a free-standing (-111) film of 6 cation layers cut from monoclinic (P21/c) Hf0.5Zr0.5O2, Hf and Zr in alternate planes, with 2 H2O taken up on each face per 44 Å² cell / PBEsol on r2SCAN+rVV10 geometries (remark: not checked against measurements; sensitive to the arrangement of H) / absolute value of the vacuum-level discontinuity across the film: 0.04 eV